We ran r²SCAN ΔSCF on HSE06 geometries on a Hf atom (bonded to 6 O at 2.03 to 2.22 Å; 2.1 Å from the defect's centre; 6.4 Å into the orthorhombic Hf0.5Zr0.5O2 from the interface) at an O vacancy (charge 0; 5.9 Å into the orthorhombic Hf0.5Zr0.5O2 from the interface) in a stack of o-Hf0.5Zr0.5O2(100)/a-SiO2 heterostructure (remark: atoms' shifts narrowly missed their lab check; one small model of the interface; the alloy is an ordered stand-in; the frozen core made Hf's shifts 21% too large in test molecules) and found that its ΔE_B(Hf 4f) relative to the same atom in the defect-free system is -0.65 eV. We ran r²SCAN ΔSCF on HSE06 geometries on a Hf atom (bonded to 7 O at 2.04 to 2.33 Å; 3.3 Å from the defect's centre; 0.2 Å into the amorphous HfO2 from the interface) at interstitial O (charge 0; 2.2 Å into the amorphous SiO2 from the interface) in a stack of amorphous HfO2 on amorphous SiO2 (remark: atoms' shifts narrowly missed their lab check; one small model of the interface; the frozen core made Hf's shifts 21% too large in test molecules) and found that its Hf 4f core-electron binding energy shift (ΔCEBE), zeroed at the interior average of the amorphous HfO2 film without the defect is 0.84 eV.